CaMn(HAsO$_4$)$_2$·2H$_2$O (P-1)
functional: r2SCAN+U+rVV10 shifted to the HSE06 gap
direct absorption edge (α = 1 μm⁻¹): 5.22 eV
calculated optical absorption onset relative to E$_g$: 1.07 eV
direct absorption edge (α = 10 μm⁻¹): 6.76 eV
α$_{direct}$ at λ = 589 nm: 0.00 per μm
theoretical maximum power conversion efficiency of a 0.5 μm thick solar cell from direct absorption: 0.0 %

DyLuCu2O2Se2 (P4mm)
functional: DFT-r2SCAN
hole effective mass in the ab plane: 0.60 m0
hole effective mass along the c axis: 3.1 m0

CsK2NpCl6 (P21/c)
functional: r2SCAN+U
mean Bader basin volume V$_{Bader}$ of Cs: 39.6 Å³
mean Bader basin volume V$_{Bader}$ of K: 22.8 Å³
mean Bader basin volume V$_{Bader}$ of Np: 21.2 Å³
mean Bader basin volume V$_{Bader}$ of Cl: 38.2 Å³

LaZnPO (R-3m)
functional: DFT-r2SCAN
slope of E$_g$ versus pressure: 23.7 meV/GPa
calculated band-gap deformation potential dE_g/d ln V: -2.34 eV
calculated a$_V$ (lowest direct gap): -2.34 eV
bulk modulus −V(∂P/∂V): 98.6 GPa